Computed values

According to HSE06 on r2SCAN geometries, an O atom (bonded to 2 In and 1 Zn; 2.80 Å from the defect) at interstitial H (charge -1; as H on metal; nearest metals Zn at 1.6 Å, Zn at 1.8 Å, Ga at 2.6 Å, Zn at 2.7 Å and In at 3.2 Å) in non-crystalline InGaZnO₄ (remark: such values missed their lab check; a learned potential made the glass; usually not the lowest form at this charge) has a quadrupole coupling C_Q of ¹⁷O of 4.21 MHz.